Calculated properties

α-Al2O3 (R-3c), C on O's site next to Ga on Al's site, charge 0, spin 1, about C1 symmetry, nucleus: O with 4 Al at 1.85 to 2.05 Å, 2.59 Å from the atom with the most spin by HSE06 -> l = 1 component of the spin population in the atom's PAW sphere 0.041 electrons
amorphous InGaZnO4 of low density (4.75 g/cm³), Zn atom (neighbours O at 1.90 and 1.93 Å; nearest metal Zn at 2.74 Å; 2.34 Å from the defect) with the most spin in its sphere at an O vacancy holding one H (charge 0; as H on metal; the missing O was bonded to 1 In and 3 Zn; nearest metals Zn at 1.8 Å, Zn at 1.9 Å, In at 2.1 Å, Zn at 2.3 Å and Zn at 3.4 Å) by r2SCAN (remark: not checked against measurements; a learned potential made the glass; the isotropic part lacks core polarization; this form is never the stable one in HSE06) -> A$_{iso}$(⁶⁷Zn) 362 MHz, principal ⁶⁷Zn HFCC (smallest in magnitude) 349 MHz, principal ⁶⁷Zn hyperfine coupling constant of intermediate magnitude 357 MHz, ⁶⁷Zn hyperfine coupling A$_{zz}$ (largest-magnitude principal value) 381 MHz
clean TiO$_{2}$-terminated (001) surface of tetragonal SrTiO$_{3}$, etch step *Ti + *OH + HBr(g) → *Ti-Br + H2O(g) (HBr turning OH into H2O, with its Br going to Ti; once the site has reacted with 1 HBr), cell area 1.21 nm² by r2SCAN+rVV10 (remark: not checked against measurements; a barrierless path may exist; a higher saddle may lie on the way; the reference surface relaxed to a lower form) -> effective activation energy E$_{a}$,eff (largest uphill climb from any state to a later one, desorption included) 0.81 eV
amorphous In$_{2}$O$_{3}$ (a-In$_{2}$O$_{3}$), In atom (bonded to 6 O; 2.89 Å from the defect) at interstitial H (charge -1; as a hydroxyl; nearest metals In at 2.6 Å, In at 2.7 Å, In at 2.7 Å, In at 2.9 Å and In at 2.9 Å) by r2SCAN (remark: not checked against measurements; a learned potential made the glass; metals trap two of the electrons, and in HSE06 such forms are almost never as stable as charge +1; includes a lasting rearrangement of the glass; without the cell's charged background, about 0.2 eV higher per unit of positive charge; with the core hole its sign may differ) -> initial-state In 1s binding energy relative to the average for indium in the defect-free film 0.01 eV, change in the atom's initial-state In 1s binding energy on introducing the defect -0.11 eV
CuZn (Pm$\bar{3}$m), tensile axis ∥ [100], all other σ$_{ij}$ = 0 by RPBE (remark: so low a stress is rough, and there may be a later peak) -> true tensile stress at 1% strain 0.19 GPa, true tensile stress at 1.38% strain 0.28 GPa, true tensile stress at 1.75% strain 0.33 GPa, true tensile stress at 2.1% strain 0.40 GPa, true tensile stress at 2.5% strain 0.44 GPa, true tensile stress at 3.1% strain 0.46 GPa
solid C10H24Cl2GeN6 (SMILES CN(C)C(=[N][Ge]([Cl])([Cl])[N]=C(N(C)C)N(C)C)N(C)C), molecular crystal, space group P21/c, 4 formula units per primitive cell by rev-vdW-DF2 (remark: this method missed its lab check on differences between like compounds) -> zero-point energy contribution to the sublimation enthalpy -4.3 kJ mol⁻¹
diamond-cubic Ge (Fd-3m), In on Ge's site next to N on Ge's site, at the measured lattice, charge -1, spin 1/2, about C3v symmetry, nucleus: Ge with 4 Ge at 2.45 to 2.48 Å, 4.21 Å from the atom with the most spin, mean of 6 alike by r2SCAN on HSE06 geometries (remark: the cell is far too small for this state; sensitive to the k-mesh) -> net spin within the atom's Voronoi cell 0.017 electrons
reaction Hf(N(CH3)2)3(Cp)* → Hf(cyclo[CCHCHCHCH])(N(CH3)2)3* + H* on Hf/N-terminated HfN(100) by RPBE//rev-vdW-DF2 (remark: this method puts whole depositions too far uphill; an adsorbate's ring lies on the surface, and has nearly left its metal) -> energy change of the surface reaction, each species adsorbed on its own -1.69 eV
C (Fd$\bar{3}$m), substitutional Al atom complexed with a substitutional Mg atom (Al$_{\mathrm{C}}$–Mg$_{\mathrm{C}}$), charge 0, spin 1/2, about Cs symmetry, nucleus: C with 4 C at 1.50 to 1.56 Å, 1.5 Å from the atom with the most spin, mean of 2 alike by r2SCAN on HSE06 geometries (remark: in a test radical the isotropic part was over 25% off the all-electron value) -> isotropic ¹³C hyperfine coupling constant -5.37 MHz, b(¹³C) (where A∥ = a + 2b) 1.53 MHz
interstitial Co in amorphous SrTiO$_{3}$, for q = +2, averaged over cells with only the lowest-energy site of each counted by r2SCAN (remark: a learned potential made the glass) -> QTAIM charge of Co 1.26 e, total magnetization 3 μB
interstitial H near the interface of HfO2 on In-terminated InAs(001), 1.8 Å into the InAs from interface 1, the upper cation-terminated (001) face of InAs against HfO2, bonded to 1 O at charge +1, bonded to 1 In at charge -1 by r2SCAN (remark: one site in one model; its depth differs with its charge; the same calculation in HSE06 missed its lab check) -> effective U for charge state 0 -2.17 eV
NH$_{2}$/H-terminated AlN(10$\bar{1}$0) (one NH$_{2}$ on each surface Al, one H on each surface N), band of the symmetric N-H stretch of weakly hydrogen-bonded NH2 bonded to Hf (one mode per cell) at the reacting site before the step N-H* + N-Hf(NH2)3* → (N)2Hf(NH2)2* + NH3 (earlier: HfCl4 binds at N-H and loses Cl as HCl, then NH3 replaces the grafted group's Cl with NH2, releasing HCl (three times)), simulation cell of 0.9 nm² by PBEsol (remark: not checked against measurements; another conformer than in r2SCAN+rVV10) -> IR intensity per cell from the dynamic dipole normal to the surface 14 km/mol
wurtzite ZnO, Ag at the Zn position complexed with a vacant Zn site (Ag$_{\mathrm{Zn}}$–Vac$_{\mathrm{Zn}}$), spin magnetic moments of 0 and 1 μB in charge states -1 and -2, respectively by DD-r2SCAN (remark: a lower electronic state was found; such barriers missed their lab check, and real ones can be far lower) -> ΔE$_{b}$ for electron capture, q = -1 (classical, from potential energy curves along the configuration coordinate) 0.51 eV, ΔE$_{b}$ for e⁻ capture (Marcus), initial charge state -1 0.56 eV, Marcus activation energy for hole capture by the defect in charge state -2 0.23 eV
isolated Co atom dissolved in low-density a-SiO$_{2}$, charge state +1, averaged over cells by r2SCAN (remark: not checked against measurements; the glass is a bond-switching model) -> ΔE‡ for 10 Å migration from the lowest-energy site 0.68 eV
decomposition of Al(CH$_{3}$)$_{2}$Cl* to Al(CH$_{3}$)Cl* + CH$_{3}$* on PF$_{3}$-covered Al/Ni-terminated NiAl(110) at 3.2 PF$_{3}$/nm², A = 0.94 nm² by RPBE//rev-vdW-DF2 (remark: it may split as it lands; the reactant is unbound in this method, so this means little) -> intrinsic activation energy of the surface step, from the adsorbed reactant 0.51 eV
reaction Al(iPr-amd)I* → Al(iPr-amd)* + I* on Al-terminated Ni2Al3(10-11), iPr-amd: N,N'-diisopropylacetamidinate by optB88-vdW//rev-vdW-DF2 (remark: this method puts whole depositions too far uphill) -> energy change of the surface reaction, each species adsorbed on its own 0.02 eV